Relaxed structures from a DFT study of these cases:
- the reaction Sn* + F* + Htfac(g) → Sn(tfac)* + HF(g) (tfac = trifluoroacetylacetonate) at a top Sn atom (originally bonded to 6 F) on SnF4(001)
- the reaction Sn(tfac)* + 3 F* → Sn vacancy + SnF3(tfac)(g) (tfac = trifluoroacetylacetonate) at a top Sn atom (originally bonded to 6 F) on SnF4(001)
- the reaction Sn* + 4 F* → Sn vacancy + SnF4(g) at a top Sn atom (originally bonded to 6 F) on SnF4(001)
- the reaction Sn* + 4 F* + Htfac(g) → Sn vacancy + SnF3(tfac)(g) + HF(g) (tfac = trifluoroacetylacetonate) at a top Sn atom (originally bonded to 6 F) on SnF4(001)
- the etch reaction SnF4(s) + Htfac(g) → SnF3(tfac)(g) + HF(g) (tfac = trifluoroacetylacetonate) of bulk SnF4 (I4/mmm)
- a top Sn atom (originally bonded to 6 F) carrying 1 tfac (the surface has 1 F fewer; tfac = trifluoroacetylacetonate) on SnF4(001)

They can include metastable forms and reference structures, such as a clean host or a free molecule. Learned potentials proposed many of the starting structures, and made any amorphous part.

A slab (C5F122H4O2Sn30), relaxed in r2SCAN+rVV10 with the first 40 atoms held:
163
Lattice="12.8433 0 0 0.0001 12.8432 0 0 0 30" pbc="T T F"
F 6.421 -0.001 6
F 2.568 1.284 6
F 11.558 2.568 6
F 7.705 3.852 6
F 3.853 5.136 6
F 0 6.421 6
F 8.99 7.705 6
F 5.137 8.99 6
F 1.284 10.274 6
F 10.274 11.558 6
Sn 6.421 -0.001 7.871
F 4.495 0.642 7.851
F 10.916 0.641 7.852
Sn 2.568 1.284 7.872
F 0.641 1.926 7.852
F 7.064 1.926 7.851
Sn 11.558 2.568 7.872
F 3.21 3.21 7.852
F 9.632 3.211 7.852
Sn 7.705 3.852 7.872
F 5.779 4.495 7.852
F 12.201 4.494 7.852
Sn 3.852 5.137 7.872
F 1.926 5.779 7.852
F 8.348 5.779 7.852
Sn -0.001 6.421 7.871
F 4.495 7.063 7.851
F 10.916 7.063 7.852
Sn 8.99 7.705 7.872
F 0.642 8.347 7.852
F 7.063 8.348 7.852
Sn 5.137 8.989 7.872
F 3.21 9.632 7.852
F 9.633 9.632 7.852
Sn 1.284 10.274 7.872
F 5.779 10.916 7.852
F 12.201 10.916 7.852
Sn 10.274 11.558 7.872
F 1.927 12.2 7.852
F 8.348 12.2 7.852
F 0.005 -0.001 9.796
F 6.421 -0.001 9.761
F 2.574 1.284 9.761
F 8.968 1.278 9.802
F 11.556 2.57 9.761
F 7.706 3.849 9.761
F 1.292 3.851 9.819
F 3.855 5.131 9.761
F 10.278 5.148 9.806
F 0 6.42 9.761
F 6.419 6.414 9.82
F 2.563 7.691 9.809
F 8.986 7.71 9.761
F 5.138 8.994 9.762
F 11.559 8.989 9.815
F 1.288 10.273 9.761
F 7.697 10.288 9.824
F 3.87 11.568 9.808
F 10.266 11.559 9.762
F 5.147 2.55 9.859
Sn 0 -0.001 11.687
F 10.923 0.639 11.659
Sn 8.998 1.286 11.69
F 0.643 1.927 11.696
F 3.217 3.209 11.721
F 9.634 3.22 11.676
Sn 1.288 3.849 11.709
F 5.783 4.488 11.72
F 12.207 4.501 11.702
Sn 10.278 5.141 11.696
F 1.927 5.775 11.71
F 8.352 5.789 11.703
Sn 6.42 6.417 11.71
F 4.491 7.052 11.701
F 10.917 7.067 11.703
Sn 2.566 7.7 11.7
F 0.639 8.343 11.707
F 7.055 8.346 11.7
Sn 11.558 8.993 11.705
F 3.202 9.621 11.67
F 9.629 9.628 11.696
Sn 7.703 10.274 11.713
F 5.782 10.939 11.744
F 12.208 10.914 11.688
Sn 3.847 11.551 11.696
F 1.923 12.208 11.681
F 8.323 12.212 11.747
F 4.5 0.632 11.754
F 7.067 1.913 11.755
Sn 5.142 2.558 11.75
F 12.832 0.014 13.577
F 9.106 1.324 13.568
F 5.127 2.6 13.644
F 11.605 2.601 13.647
F 1.299 3.865 13.6
F 7.713 3.89 13.636
F 10.282 5.146 13.587
F 6.417 6.42 13.602
F 2.559 7.709 13.591
F 5.113 8.952 13.636
F 11.547 8.976 13.596
F 7.714 10.24 13.599
F 3.757 11.483 13.574
F 10.318 11.528 13.611
F 2.549 1.309 13.65
F 3.863 5.156 13.653
F 0 6.417 13.665
F 8.978 7.697 13.667
F 1.214 10.287 13.659
F 6.324 0.137 13.885
F 8.329 12.261 15.372
F 4.306 0.267 15.514
F 10.936 0.65 15.527
Sn 2.577 1.272 15.54
F 7.443 1.863 15.506
Sn 11.576 2.573 15.534
Sn 7.735 3.845 15.524
Sn 3.87 5.149 15.538
Sn 5.116 9.046 15.522
Sn 1.231 10.297 15.546
F 5.744 10.949 15.47
Sn 10.207 11.589 15.497
F 0.671 1.974 15.604
F 3.253 3.201 15.582
F 9.705 3.353 15.576
F 5.792 4.467 15.585
F 12.245 4.492 15.608
F 1.939 5.786 15.589
F 8.314 5.791 15.604
Sn 12.84 6.429 15.552
F 4.498 7.085 15.608
F 10.9 7.053 15.586
Sn 8.969 7.719 15.554
F 0.624 8.357 15.575
F 7.037 8.357 15.591
F 9.609 9.644 15.583
F 3.167 9.656 15.555
F 12.126 10.895 15.63
F 1.747 12.255 15.598
Sn 6.376 0.082 15.79
O 5.65 1.468 17.18
F 2.613 1.309 17.425
F 11.535 2.52 17.411
F 7.69 3.817 17.411
F 3.877 5.127 17.419
F 0.009 6.441 17.427
F 8.978 7.714 17.43
F 5.103 9.088 17.402
F 1.276 10.277 17.422
F 10.119 11.664 17.376
O 6.982 11.898 17.456
C 5.757 1.526 18.459
H 5.643 3.608 18.738
C 6.96 12.258 18.686
H 4.094 2.783 18.77
F 7.949 10.125 19.008
C 5.134 2.71 19.095
C 6.409 0.549 19.227
C 7.664 11.261 19.624
F 8.799 11.808 20.08
H 5.189 2.663 20.179
H 6.466 0.683 20.296
F 6.883 10.995 20.683

A slab (C5F122H4O2Sn30), relaxed in r2SCAN+rVV10 with the first 40 atoms held:
163
Lattice="12.8433 0 0 0.0001 12.8432 0 0 0 30" pbc="T T F"
F 6.421 -0.001 6
F 2.568 1.284 6
F 11.558 2.568 6
F 7.705 3.852 6
F 3.853 5.136 6
F 0 6.421 6
F 8.99 7.705 6
F 5.137 8.99 6
F 1.284 10.274 6
F 10.274 11.558 6
Sn 6.421 -0.001 7.871
F 4.495 0.642 7.851
F 10.916 0.641 7.852
Sn 2.568 1.284 7.872
F 0.641 1.926 7.852
F 7.064 1.926 7.851
Sn 11.558 2.568 7.872
F 3.21 3.21 7.852
F 9.632 3.211 7.852
Sn 7.705 3.852 7.872
F 5.779 4.495 7.852
F 12.201 4.494 7.852
Sn 3.852 5.137 7.872
F 1.926 5.779 7.852
F 8.348 5.779 7.852
Sn -0.001 6.421 7.871
F 4.495 7.063 7.851
F 10.916 7.063 7.852
Sn 8.99 7.705 7.872
F 0.642 8.347 7.852
F 7.063 8.348 7.852
Sn 5.137 8.989 7.872
F 3.21 9.632 7.852
F 9.633 9.632 7.852
Sn 1.284 10.274 7.872
F 5.779 10.916 7.852
F 12.201 10.916 7.852
Sn 10.274 11.558 7.872
F 1.927 12.2 7.852
F 8.348 12.2 7.852
F 6.42 0 9.761
F 12.836 0 9.821
F 2.572 1.283 9.762
F 5.146 2.55 9.804
F 11.552 2.566 9.761
F 7.705 3.846 9.761
F 1.27 3.858 9.808
F 3.852 5.134 9.761
F 10.272 5.129 9.817
F 6.421 6.417 9.796
F 12.842 6.421 9.761
F 2.569 7.705 9.816
F 8.992 7.708 9.761
F 5.138 8.998 9.761
F 11.568 8.986 9.808
F 1.288 10.276 9.761
F 7.701 10.296 9.806
F 3.867 11.569 9.827
F 10.271 11.558 9.761
F 8.972 1.272 9.858
Sn 12.839 0 11.711
F 4.516 0.64 11.748
F 10.909 0.637 11.72
Sn 8.98 1.278 11.748
F 0.626 1.931 11.695
Sn 5.13 2.574 11.692
F 3.2 3.219 11.669
F 9.633 3.202 11.719
Sn 1.279 3.854 11.698
F 5.786 4.499 11.675
F 12.197 4.495 11.708
Sn 10.27 5.132 11.707
F 1.922 5.782 11.705
F 8.35 5.78 11.694
Sn 6.421 6.421 11.687
F 4.494 7.062 11.693
F 10.922 7.057 11.703
Sn 2.571 7.706 11.707
F 0.645 8.348 11.704
F 7.058 8.341 11.659
Sn 11.562 8.986 11.698
F 3.211 9.633 11.7
F 9.641 9.63 11.681
Sn 7.707 10.266 11.694
F 5.79 10.94 11.745
F 12.211 10.912 11.704
Sn 3.854 11.561 11.716
F 1.924 12.204 11.701
F 7.053 1.917 11.752
F 8.338 12.195 11.757
F 12.841 0.004 13.603
F 2.505 1.309 13.614
F 9.018 1.296 13.642
F 5.07 2.673 13.57
F 1.285 3.863 13.589
F 7.734 3.876 13.634
F 10.286 5.122 13.598
F 6.436 6.432 13.577
F 2.557 7.717 13.597
F 9.015 7.662 13.648
F 5.115 8.958 13.637
F 11.567 8.978 13.588
F 7.736 10.153 13.572
F 3.821 11.545 13.602
F 10.317 11.548 13.64
F 11.584 2.555 13.654
F 3.862 5.209 13.655
F 0.003 6.418 13.664
F 1.274 10.283 13.669
F 6.555 0.064 13.878
F 4.53 0.698 15.387
Sn 2.627 1.298 15.5
F 6.723 2.101 15.505
Sn 11.576 2.548 15.54
F 3.219 3.251 15.535
Sn 7.699 3.847 15.523
Sn 3.874 5.179 15.542
Sn 8.997 7.69 15.535
Sn 5.162 9.046 15.525
F 5.838 10.931 15.451
Sn 10.262 11.533 15.529
F 8.283 11.823 15.481
F 10.889 0.631 15.584
F 0.667 1.915 15.622
F 9.627 3.172 15.576
F 12.214 4.478 15.587
F 5.832 4.656 15.584
F 1.939 5.8 15.584
F 8.39 5.752 15.601
Sn 0.009 6.421 15.551
F 10.915 7.015 15.594
F 4.476 7.124 15.634
F 7.072 8.329 15.553
F 0.63 8.361 15.588
F 9.772 9.56 15.581
F 3.219 9.651 15.59
Sn 1.293 10.293 15.556
F 12.21 10.951 15.605
F 1.938 12.223 15.585
Sn 6.498 0.042 15.784
O 7.904 0.699 17.186
F 2.713 1.303 17.38
F 11.54 2.549 17.42
F 7.726 3.792 17.409
F 3.865 5.11 17.418
F 0.011 6.411 17.426
F 8.966 7.711 17.412
F 5.216 9.108 17.404
F 1.289 10.287 17.431
F 10.238 11.574 17.415
O 5.391 12.414 17.446
C 7.849 0.803 18.465
H 9.285 2.335 18.673
C 5.619 12.68 18.678
H 9.909 0.708 18.871
F 3.551 11.56 18.988
C 9.063 1.359 19.107
C 6.739 0.41 19.227
C 4.452 12.304 19.609
F 3.862 0.58 20.053
H 8.95 1.446 20.183
H 6.771 0.546 20.297
F 4.911 11.631 20.675

A slab (C5F122H4O2Sn30), relaxed in r2SCAN+rVV10 with the first 40 atoms held:
163
Lattice="12.8433 0 0 0.0001 12.8432 0 0 0 30" pbc="T T F"
F 6.421 -0.001 6
F 2.568 1.284 6
F 11.558 2.568 6
F 7.705 3.852 6
F 3.853 5.136 6
F 0 6.421 6
F 8.99 7.705 6
F 5.137 8.99 6
F 1.284 10.274 6
F 10.274 11.558 6
Sn 6.421 -0.001 7.871
F 4.495 0.642 7.851
F 10.916 0.641 7.852
Sn 2.568 1.284 7.872
F 0.641 1.926 7.852
F 7.064 1.926 7.851
Sn 11.558 2.568 7.872
F 3.21 3.21 7.852
F 9.632 3.211 7.852
Sn 7.705 3.852 7.872
F 5.779 4.495 7.852
F 12.201 4.494 7.852
Sn 3.852 5.137 7.872
F 1.926 5.779 7.852
F 8.348 5.779 7.852
Sn -0.001 6.421 7.871
F 4.495 7.063 7.851
F 10.916 7.063 7.852
Sn 8.99 7.705 7.872
F 0.642 8.347 7.852
F 7.063 8.348 7.852
Sn 5.137 8.989 7.872
F 3.21 9.632 7.852
F 9.633 9.632 7.852
Sn 1.284 10.274 7.872
F 5.779 10.916 7.852
F 12.201 10.916 7.852
Sn 10.274 11.558 7.872
F 1.927 12.2 7.852
F 8.348 12.2 7.852
F 0 -0.001 9.823
F 6.421 -0.001 9.759
F 2.577 1.283 9.762
F 8.987 1.28 9.806
F 5.141 2.563 9.807
F 11.559 2.565 9.761
F 7.705 3.843 9.762
F 1.282 3.851 9.819
F 3.854 5.136 9.761
F 10.278 5.136 9.815
F -0.001 6.421 9.761
F 6.419 6.422 9.815
F 2.57 7.704 9.819
F 8.988 7.706 9.761
F 5.138 8.999 9.762
F 11.559 8.993 9.82
F 1.283 10.278 9.761
F 7.703 10.275 9.807
F 3.853 11.562 9.808
F 10.265 11.56 9.762
Sn -0.001 0 11.714
F 4.542 0.627 11.725
F 10.914 0.63 11.7
Sn 8.996 1.283 11.695
F 0.656 1.923 11.712
F 7.049 1.877 11.724
Sn 5.135 2.571 11.696
F 3.214 3.212 11.697
F 9.642 3.205 11.694
Sn 1.285 3.853 11.709
F 5.787 4.491 11.693
F 12.201 4.49 11.712
Sn 10.275 5.137 11.705
F 1.928 5.779 11.704
F 8.345 5.768 11.696
Sn 6.421 6.42 11.706
F 4.499 7.076 11.71
F 10.915 7.062 11.706
Sn 2.568 7.705 11.709
F 7.055 8.346 11.7
F 0.642 8.354 11.705
Sn 11.559 8.989 11.711
F 3.201 9.635 11.697
F 9.631 9.632 11.703
Sn 7.706 10.268 11.696
F 12.181 10.923 11.717
F 5.793 10.966 11.721
Sn 3.847 11.555 11.697
F 1.928 12.215 11.704
F 8.3 12.215 11.724
F 12.84 0.008 13.602
F 8.985 1.276 13.582
F 5.159 2.562 13.584
F 7.72 3.798 13.618
F 1.302 3.859 13.597
F 10.276 5.115 13.593
F 3.879 5.156 13.638
F 6.425 6.405 13.593
F 2.557 7.715 13.596
F 11.539 8.987 13.598
F 7.696 10.274 13.58
F 3.851 11.575 13.581
F 2.668 1.315 13.671
F 11.595 2.522 13.664
F 0.003 6.434 13.654
F 8.967 7.645 13.655
F 5.123 9.074 13.653
F 1.239 10.305 13.658
F 10.167 11.593 13.691
F 7.059 1.757 15.428
F 4.645 0.534 15.542
Sn 7.713 3.713 15.503
F 12.226 4.485 15.546
Sn 3.917 5.242 15.524
Sn 0.003 6.432 15.543
F 4.518 7.177 15.531
Sn 8.937 7.646 15.545
Sn 5.155 9.208 15.541
Sn 1.209 10.343 15.548
F 5.845 11.103 15.497
F 10.869 0.63 15.635
Sn 2.734 1.297 15.558
F 0.747 1.921 15.575
Sn 11.637 2.525 15.551
F 9.675 3.161 15.572
F 3.291 3.264 15.612
F 5.816 4.477 15.563
F 8.332 5.681 15.588
F 1.952 5.802 15.572
F 10.896 7.04 15.577
F 0.619 8.378 15.582
F 7.04 8.375 15.554
F 9.575 9.593 15.556
F 3.168 9.72 15.582
F 12.099 10.956 15.559
Sn 10.104 11.569 15.578
F 1.943 12.249 15.561
F 8.134 12.18 15.604
Sn 6.429 0.149 16.613
F 2.663 1.263 17.434
F 11.66 2.578 17.423
F 7.696 3.658 17.384
F 3.933 5.245 17.405
F 0.01 6.409 17.416
F 8.938 7.642 17.419
F 5.132 9.059 17.406
F 1.192 10.353 17.421
F 10.164 11.469 17.446
O 5.511 1.718 17.629
O 8.054 0.581 17.804
F 5.764 11.798 17.934
C 5.696 1.988 18.869
C 7.905 0.947 19.03
H 4.559 3.76 18.953
F 10.247 1.019 19.276
H 3.688 2.313 19.405
C 4.65 2.822 19.506
C 6.823 1.567 19.6
C 9.134 0.611 19.881
F 9.201 12.129 20.055
H 6.874 1.817 20.648
H 4.866 3.026 20.55
F 9.075 1.186 21.09

A slab (C5F122H4O2Sn30), relaxed in r2SCAN+rVV10 with the first 40 atoms held:
163
Lattice="12.8433 0 0 0.0001 12.8432 0 0 0 30" pbc="T T F"
F 6.421 -0.001 6
F 2.568 1.284 6
F 11.558 2.568 6
F 7.705 3.852 6
F 3.853 5.136 6
F 0 6.421 6
F 8.99 7.705 6
F 5.137 8.99 6
F 1.284 10.274 6
F 10.274 11.558 6
Sn 6.421 -0.001 7.871
F 4.495 0.642 7.851
F 10.916 0.641 7.852
Sn 2.568 1.284 7.872
F 0.641 1.926 7.852
F 7.064 1.926 7.851
Sn 11.558 2.568 7.872
F 3.21 3.21 7.852
F 9.632 3.211 7.852
Sn 7.705 3.852 7.872
F 5.779 4.495 7.852
F 12.201 4.494 7.852
Sn 3.852 5.137 7.872
F 1.926 5.779 7.852
F 8.348 5.779 7.852
Sn -0.001 6.421 7.871
F 4.495 7.063 7.851
F 10.916 7.063 7.852
Sn 8.99 7.705 7.872
F 0.642 8.347 7.852
F 7.063 8.348 7.852
Sn 5.137 8.989 7.872
F 3.21 9.632 7.852
F 9.633 9.632 7.852
Sn 1.284 10.274 7.872
F 5.779 10.916 7.852
F 12.201 10.916 7.852
Sn 10.274 11.558 7.872
F 1.927 12.2 7.852
F 8.348 12.2 7.852
F 6.42 0.004 9.762
F 2.561 1.287 9.761
F 8.989 1.294 9.77
F 5.14 2.574 9.765
F 11.554 2.564 9.761
F 1.265 3.86 9.815
F 7.709 3.851 9.761
F 3.858 5.139 9.762
F 10.278 5.128 9.826
F 0.002 6.422 9.761
F 6.426 6.423 9.829
F 2.566 7.708 9.834
F 8.994 7.702 9.761
F 5.135 8.985 9.76
F 11.565 9.001 9.835
F 7.706 10.247 9.82
F 1.282 10.273 9.761
F 3.844 11.551 9.821
F 10.275 11.562 9.761
F 12.841 12.841 9.829
F 8.35 12.188 11.644
Sn 12.839 -0.001 11.719
F 4.478 0.645 11.672
F 10.913 0.654 11.716
Sn 8.982 1.28 11.657
F 0.603 1.938 11.729
F 7.056 1.95 11.691
Sn 5.125 2.571 11.653
F 3.203 3.219 11.652
F 9.643 3.201 11.708
Sn 1.281 3.855 11.705
F 5.815 4.483 11.709
F 12.199 4.479 11.729
Sn 10.276 5.135 11.716
F 1.934 5.781 11.721
F 8.354 5.782 11.714
Sn 6.426 6.419 11.719
F 4.508 7.084 11.714
F 10.926 7.064 11.696
Sn 2.573 7.707 11.725
F 0.649 8.35 11.74
F 7.076 8.343 11.736
Sn 11.56 8.987 11.725
F 3.209 9.635 11.73
F 9.628 9.618 11.736
Sn 7.704 10.272 11.711
F 5.768 10.89 11.691
F 12.19 10.917 11.732
Sn 3.851 11.56 11.713
F 1.922 12.196 11.712
F 8.905 1.186 13.532
F 5.05 2.576 13.534
F 1.329 3.841 13.592
F 3.945 5.167 13.648
F 10.341 5.216 13.597
F 6.419 6.427 13.608
F 2.616 7.718 13.614
F 11.557 8.969 13.614
F 7.708 10.296 13.601
F 3.845 11.572 13.604
F 6.35 12.763 13.574
F 12.84 12.838 13.605
F 2.508 1.276 13.666
F 0.065 6.394 13.722
F 5.19 9.066 13.735
F 1.281 10.289 13.72
F 10.255 11.563 13.723
F 7.985 3.929 13.75
F 8.979 7.628 13.761
F 11.324 2.638 13.872
F 6.827 2.054 15.248
Sn 6.388 0.121 15.452
Sn 2.436 1.348 15.549
F 3.241 3.231 15.546
Sn 4.014 5.121 15.532
F 4.43 0.657 15.594
Sn 8.008 3.757 15.634
F 5.931 4.436 15.636
F 2.078 5.812 15.626
Sn 0.088 6.349 15.61
F 4.613 7.08 15.645
Sn 9.026 7.653 15.646
F 0.694 8.317 15.617
Sn 5.185 9.052 15.618
F 9.638 9.61 15.62
F 3.244 9.67 15.625
Sn 1.276 10.267 15.606
Sn 10.254 11.576 15.61
F 8.279 12.249 15.6
F 11.178 0.52 15.707
F 0.529 1.96 15.654
F 12.467 4.394 15.691
F 10.967 7.009 15.651
F 7.125 8.453 15.682
F 12.159 10.813 15.681
F 5.801 11.035 15.74
F 1.875 12.229 15.654
F 9.268 2.11 15.81
Sn 11.309 2.632 15.762
F 8.052 5.849 15.826
F 9.963 4.304 16.008
O 6.608 0.532 17.406
F 2.597 1.402 17.426
F 4.013 5.06 17.42
O 7.582 3.219 17.514
F 0.098 6.423 17.485
F 9.059 7.684 17.525
F 5.159 9.036 17.496
F 1.328 10.265 17.481
F 10.107 11.546 17.481
F 11.475 2.559 17.629
F 4.327 12.061 18.038
H 6.592 5.527 18.201
C 5.817 1.039 18.291
C 6.625 3.41 18.349
C 5.803 2.335 18.762
C 6.486 4.751 18.96
C 4.908 12.835 18.963
H 5.078 2.552 19.532
H 5.552 4.877 19.497
H 7.33 4.876 19.65
F 3.97 0.529 19.732
F 5.684 12.051 19.725

A molecule (C5F6H4O2Sn), relaxed in r2SCAN+rVV10:
18
C5F6H4O2Sn
Sn -1.747 0.96 -1.445
F -1.185 2.731 -1.832
F -3.4 0.626 -0.574
F -2.285 0.473 -3.201
O -0.357 -0.548 -1.551
C 0.504 -0.897 -0.665
C 1.362 -2.071 -1.153
F 2.001 -1.735 -2.276
F 2.275 -2.44 -0.247
F 0.582 -3.126 -1.411
C 0.719 -0.366 0.582
C -0.034 0.707 1.106
C 0.232 1.204 2.485
O -0.971 1.289 0.48
H 1.5 -0.794 1.191
H 1.195 0.873 2.864
H -0.554 0.823 3.143
H 0.163 2.291 2.502

A molecule (C5F6H4O2Sn), relaxed in r2SCAN+rVV10:
18
C5F6H4O2Sn
Sn 2.269 -0.471 0.826
F 2.128 -1.258 2.547
F 3.192 1.169 0.573
F 3.604 -1.633 0.136
O 1.052 -1.113 -0.699
C -0.137 -0.72 -0.983
C -0.667 -1.416 -2.242
F 0.126 -1.143 -3.282
F -1.909 -1.022 -2.551
F -0.683 -2.739 -2.06
C -0.923 0.19 -0.322
C -0.509 0.864 0.847
C -1.413 1.85 1.504
O 0.622 0.701 1.398
H -1.907 0.394 -0.714
H -1.036 2.854 1.291
H -1.373 1.717 2.584
H -2.436 1.775 1.145
